Computed values

Sr3CaN2F2 (#166) | PET-MAD-S 1.6 (machine-learned potential) (remark: doubtful: the cell and its end members may not have kept one structure) | excess enthalpy over a mechanical mixture of Fd-3m Sr2NF and Fd-3m Ca2NF 18.38 meV atom⁻¹